Computed values

## La4BiTe7 in P-4m2
r²SCAN+rVV10 results
imaginary dielectric function ε2 (interband only) at 0.5 eV: 5.4
imaginary dielectric function ε2 (interband only) at 0.75 eV: 2.1
imaginary dielectric function ε2 (interband only) at 1 eV: 1.9
imaginary dielectric function ε2 (interband only) at 1.25 eV: 1.3
imaginary dielectric function ε2 (interband only) at 1.5 eV: 1.8
imaginary dielectric function ε2 (interband only) at 2 eV: 4.2

## ScNbSn in P4/nmm
r²SCAN results
site-resolved magnetic moment (Sc): 0.23 μ_B
site-resolved magnetic moment (Nb): 0.10 μ_B

## ZnFeTi(PO4)3 in R3c
r²SCAN+U results
second-order elastic constant C11: 256 GPa
second-order elastic constant C12: 120 GPa
second-order elastic constant C13: 91.7 GPa
second-order elastic constant C33: 211 GPa
second-order elastic constant C44: 43.2 GPa
second-order elastic constant C14: -2.9 GPa

## C16H13NO4 in P-1
r²SCAN+rVV10 shifted to the HSE06 gap results
photon energy hν at the 1 per micron onset of direct absorption: 2.87 eV
calculated absorption onset energy minus bandgap: 0.07 eV
photon energy hν at the 10 per micron onset of direct absorption: 3.07 eV
coefficient of direct absorption for 589 nm light: 0.00 per μm
photovoltaic efficiency limit of a 0.5 μm film from direct optical transitions: 5.2 %

## YSc2Cu in Pnma
r²SCAN results
mean Bader atomic volume of yttrium: 20.6 Å³
mean Bader atomic volume of scandium: 20.1 Å³
mean Bader atomic volume of copper: 32.6 Å³

## NH4RbSO4 in Pnma
r²SCAN results
abs(CQ) for N: 0.358 MHz
N NQR frequency ν_NQR (highest line): 0.330 MHz
S-site Vzz: -0.73 ×10²¹ V/m²
asymmetry parameter of the electric field gradient at S: 0.74
abs(CQ) for S: 1.22 MHz
S NQR frequency ν_NQR (highest line): 0.665 MHz

## Y2Ni2Te in P-6m2
r²SCAN results
Fermi-level density of states g(EF) in the presence of SOC: 0.87 per eV per atom

## NbAu in P4/mmm
r²SCAN results
mean Bader atomic volume of niobium: 14.6 Å³
mean Bader atomic volume of gold: 20.1 Å³

## CuMnCl5 in C2/c
r²SCAN+U+rVV10 results
mean Bader atomic volume of copper: 11.9 Å³
mean Bader atomic volume of manganese: 9.4 Å³
mean Bader atomic volume of chlorine: 27.4 Å³

## Ti4ZnC2As in P-6m2
r²SCAN results
imaginary dielectric function ε2 (interband only) at 3 eV: 15
imaginary dielectric function ε2 (interband only) at 5 eV: 12

## ZnTiN2 in P3m1
HSE results
calculated band gap Eg: 2.15 eV

## CsNa2TlCl6 in R3
r²SCAN+rVV10 results
nearest-neighbour Tl–Cl distance: 2.62 Å
nearest-neighbour Na–Cl distance: 2.73 Å
nearest-neighbour Cs–Cl distance: 3.32 Å

## WFeCo2 in Fm-3m
r²SCAN results
imaginary dielectric function ε2 (interband only) at 3 eV: 25
imaginary dielectric function ε2 (interband only) at 5 eV: 10

## NaCaIrH6 in F-43m
r²SCAN results
electron effective mass mn* (density of states): 1.1 m0
conduction band effective density of states Nc at 300 K: 2.9e+19 per cm³
spacing of the two lowest CBs: 2.50 eV
hole effective mass mh*: 21 m0
energy spacing of the two uppermost valence bands: 0.00 eV

## Hg5O4Br2 in Ibam
r²SCAN shifted to the HSE06 gap results
RI at 589 nm (along a): 2.56
index of refraction for b-polarized light (589 nm): 2.62
nc(589 nm): 2.60

## RbNaScCl5 in C2/c
r²SCAN+rVV10 results
occupation n_4p per Rb atom: 6.0
occupied Rb 4p band centre relative to the VBM: -8.43 eV
occupation n_3d per Sc atom: 1.5
occupation n_3p per Cl atom: 5.6
occupied Cl 3p band centre relative to the VBM: -1.21 eV

## K2FeGeO4 in I-4
r²SCAN+U shifted to the HSE06 gap results
photon energy hν at the 1 per micron onset of direct absorption: 3.83 eV
calculated absorption onset energy minus bandgap: 1.02 eV
photon energy hν at the 10 per micron onset of direct absorption: 5.51 eV
coefficient of direct absorption for 589 nm light: 0.00 per μm
photovoltaic efficiency limit of a 0.5 μm film from direct optical transitions: 0.4 %

## La3Cu2Ag in P-3m1
r²SCAN results
L* value: 77
color coordinate a*: -5
b* coordinate in CIELAB colour space: 3
CIELAB chroma: 6

## ScTeSe in Cmcm
r²SCAN+rVV10 results
plasma frequency: 3.42 eV
root-mean-square Fermi velocity: 7.52 ×10⁵ m/s
ρ·λ: 34.6 ×10⁻¹⁶ Ω m²
minimum plasma frequency: 1.19 eV
maximum plasma frequency: 5.67 eV
product of resistivity and electron mean free path along the most favourable axis: 13.8 ×10⁻¹⁶ Ω m²

## AgNbTeO6 in P-31c
r²SCAN results
calculated band gap Eg: 0.88 eV

## CsNaMoBr6 in P312
r²SCAN+U+rVV10 results
saturation magnetisation μ_0M_s: 0.067 T

## BaAu4Bi4 in P42/nmc
r²SCAN+rVV10 results
plasma frequency: 3.31 eV
root-mean-square Fermi velocity: 4.89 ×10⁵ m/s
ρ·λ: 24.9 ×10⁻¹⁶ Ω m²
minimum plasma frequency: 2.71 eV
maximum plasma frequency: 3.57 eV
product of resistivity and electron mean free path along the most favourable axis: 21.8 ×10⁻¹⁶ Ω m²

## NiAu8 in I4/mmm
r²SCAN results
Fermi-level density of states g(EF) in the presence of SOC: 0.37 per eV per atom

## HfZrAl4 in F-43m
r²SCAN results
nearest-neighbour Al–Al distance: 2.64 Å
nearest-neighbour Hf–Al distance: 3.10 Å
nearest-neighbour Zr–Al distance: 3.10 Å

## MgCuAg in P4/nmm
r²SCAN results
formation energy from the elements: -0.08 eV atom⁻¹

## Li2SmSbSe4 in P2/m
r²SCAN results
effective hole mass along a direction tilted 18° from the c axis: 0.16 m0
hole effective mass at 18° from the a* axis: 0.54 m0
hole effective mass along the b axis: 0.83 m0

## Cs3NaPu2Br9 in P-3m1
r²SCAN+U results
site-resolved magnetic moment (Pu): 5.17 μ_B

## SrIrSiO6 in P312
r²SCAN results
Ir-projected spin moment magnitude from a calculation with spin-orbit coupling: 0.99 μ_B
O-projected spin moment magnitude from a calculation with spin-orbit coupling: 0.16 μ_B

## C12H12Cl4N2Pt in P-1
r²SCAN+rVV10 results
nearest-neighbour N–H distance: 1.03 Å
nearest-neighbour H–C distance: 1.08 Å
nearest-neighbour C–C distance: 1.35 Å
nearest-neighbour H–Cl distance: 2.29 Å
nearest-neighbour Pt–Cl distance: 2.31 Å

## La2Ti3VO10 in C222
r²SCAN+U results
transport spin polarization Pt: 99 %

## La4PtAsS2 in P2/m
r²SCAN+rVV10 results
formation energy from the elements: -1.93 eV atom⁻¹

## TaIrSi in P2_1/m
r²SCAN results
mean interband ε″ (800–2500 nm): 23